DFT results

When rock-salt indium(III) nitride (space group Fm3̄m) is calculated with DFT-LDA, the total energy per atom referenced to the wurtzite (B4) structure is 166.3 meV/atom, the Hill-averaged shear modulus GH is 109.8 GPa, the E_VRH is 276.1 GPa, the Poisson's ratio (Voigt–Reuss–Hill average) is 0.257 and the aggregate compressional wave velocity VP is 6.239 km/s. We ran PBE+D3(BJ) on AlN (aluminum nitride) (space group P6₃/mmc) (starting prototype: NiAs) (remark: doubtful: it includes the strain energy of another functional's geometry) and found that its total energy per atom referenced to the wurtzite (B4) structure is 271.8 meV/atom. When B3 zinc(II) oxide is calculated with PBE+D3, the total energy per atom referenced to the wurtzite (B4) structure is 6.54 meV/atom. We ran GGA-PBEsol on GaN (gallium(III) nitride) (space group P6₃/mmc) (remark: doubtful: it includes the strain energy of another functional's geometry) and found that its total energy per atom referenced to the wurtzite (B4) structure is 568.5 meV/atom. We ran PW91 on NaCl-type tungsten mononitride (remark: doubtful: it includes the strain energy of another functional's geometry) and found that its total energy per atom referenced to the wurtzite (B4) structure is 407.7 meV/atom. When rock-salt CdS (space group Fm-3m) is calculated with r2SCAN+D3(BJ), the total energy per atom referenced to the wurtzite (B4) structure is 47.59 meV/atom. When BN (space group Fm-3m) is calculated with DFT-LDA (remark: doubtful: it includes the strain energy of another functional's geometry), the total energy per atom referenced to the wurtzite (B4) structure is 1697 meV/atom. When SnGe (space group F-43m) is calculated with PW91, the total energy per atom referenced to the wurtzite (B4) structure is -16.86 meV/atom. We ran MACE-MPA-0 (machine-learned potential) on zinc-blende aluminium phosphide (space group F4̄3m) and found that its total energy per atom referenced to the wurtzite (B4) structure is -6.80 meV/atom. When BP (boron phosphide) (space group P6̄m2) (input structure in space group P6̄m2) is calculated with DFT-LDA (remark: doubtful: it includes the strain energy of another functional's geometry), the total energy per atom referenced to the wurtzite (B4) structure is 470.5 meV/atom. We ran r2SCAN meta-GGA on zinc-blende CdSe (space group F-43m) and found that its total energy per atom referenced to the wurtzite (B4) structure is 0.10 meV/atom.